Calculated properties

crystal & symmetry & method & calculated bandgap difference (lowest direct − fundamental, DD-RSH-CAM) [eV] \\
\hline
Pd$_2$S$_3$ & Pmmn & DD-RSH-CAM with spin-orbit coupling & 0.06 \\